Computed values

r²SCAN ΔSCF on r²SCAN+rVV10 geometries run on pristine Co(0001), surface Co atom (bonded to 9 Co, and to Si and Cl of the adsorbate; 0.2 Å above the adsorbate-free surface's top heavy atom) beside reacted Si(nPr)Cl3 (split into C3H7ClSi (on Co) and 2 × Cl (on Co)), at a coverage of 1.19/nm² (remark: its lab check passed, but had no case like this; other products may be lower; about the mean of a spin-split line) finished: core-level Co 2p3/2 binding-energy shift (relative to the substrate's own line) = -0.16 eV, initial-state part of the Co 2p3/2 shift (relative to the substrate's own line) = -0.28 eV, final-state (screening) part of the Co 2p3/2 shift (relative to the substrate's own line) = 0.12 eV
r²SCAN ΔSCF on r²SCAN+rVV10 geometries run on bare CoSi2(111) slab whose topmost trilayer is Si–Co–Si, surface Co atom (bonded to 7 Si, and to Si of the adsorbate; 0.5 Å below the adsorbate-free surface's top heavy atom) beside reacted SiH2Cl2 (split into ClH2Si (on Co and Si) and Cl (on Co and Si)), at a coverage of 0.91/nm² (remark: its lab check passed, but had no case like this; other products may be lower) finished: core-level Co 2p3/2 binding-energy shift (relative to the substrate's own line) = 0.35 eV, initial-state part of the Co 2p3/2 shift (relative to the substrate's own line) = 0.38 eV, final-state (screening) part of the Co 2p3/2 shift (relative to the substrate's own line) = -0.03 eV